protolytic elimination of HCl from WO2ClI + HI to form WO2I2 in the gas phase
functional: transition-state theory with Eckart tunneling on ωB97M-V//ωB97X-D3(BJ)
remark: this method missed its lab check on rates
log10 of the rate constant in cm³ molecule⁻¹ s⁻¹ (100 °C, high-pressure limit): -23.6
log10 of the rate constant in cm³ molecule⁻¹ s⁻¹ (200 °C, high-pressure limit): -21.5
log10 of the rate constant in cm³ molecule⁻¹ s⁻¹ (300 °C, high-pressure limit): -20.1
log10 of the rate constant in cm³ molecule⁻¹ s⁻¹ (400 °C, high-pressure limit): -19.1

protolytic elimination of HCl from WOCl3F + HF to form WOCl2F2 in the gas phase
functional: transition-state theory with Eckart tunneling on r2SCAN-D4//ωB97X-D3(BJ)
remark: the same calculation in ωB97M-V missed its lab check on rates
log10 of the rate constant in cm³ molecule⁻¹ s⁻¹ (100 °C, high-pressure limit): -15.0
log10 of the rate constant in cm³ molecule⁻¹ s⁻¹ (200 °C, high-pressure limit): -14.6
log10 of the rate constant in cm³ molecule⁻¹ s⁻¹ (300 °C, high-pressure limit): -14.4
log10 of the rate constant in cm³ molecule⁻¹ s⁻¹ (400 °C, high-pressure limit): -14.2